DFT results

ThZnGe$_{2}$ (I4/mmm) / DFT-r2SCAN / permittivity at 633 nm (ε1) 12 / permittivity at 633 nm (ε2) 19
SrMg$_{2}$Ag$_{4}$ (I4/mmm) / DFT-r2SCAN / permittivity at 633 nm (ε1) -17 / permittivity at 633 nm (ε2) 9.6